Simulation summary

MgCdZn2Si2O8 [C2], -1% biaxial strain in the (010) plane by PBE0@PBE => calculated direct gap Eg,dir 5.278 eV
ordered Sc0.5Al0.5N [R-3m, No. 166] by GW (G0W0@PBEsol) => calculated direct gap Eg,dir 3.874 eV